{"formula": "Cu₁₅Nb₄S₂₀Ta", "sg": "P4̄", "case": "(130)-oriented surface", "xc": "r²SCAN", "remark": "may be polar", "surface energy [J/m2]": 0.64}
{"formula": "MoNNb₃O₂₇Y₁₂", "sg": "P1", "case": "(001)-oriented surface", "xc": "r²SCAN", "surface energy [J/m2]": 1.11}
{"formula": "O₁₆Rb₉Sc₈", "sg": "Cmmm", "case": "(010)-oriented surface", "xc": "r2SCAN+rVV10", "surface energy [J/m2]": 0.07}
{"formula": "RbHf4Ta2N9", "sg": "P-1", "case": "(001) surface", "xc": "r²SCAN", "surface energy [J/m2]": 0.29}
{"formula": "In₅MgPt₃Te", "sg": "Fmm2", "case": "(010)-oriented surface", "xc": "GGA-PBEsol", "surface energy [J/m2]": 0.86}
{"formula": "HgIn14Ge6S28", "sg": "P1", "case": "(010) surface", "xc": "r²SCAN", "surface energy [J/m2]": 0.31}
{"formula": "AlRh₂Ti", "sg": "I4/mmm", "case": "(102)-oriented surface", "xc": "r²SCAN", "surface energy [J/m2]": 2.28}
{"formula": "Mg5VO6", "sg": "C2/m", "case": "(10-1) surface", "xc": "r2SCAN+U", "surface energy [J/m2]": 1.14}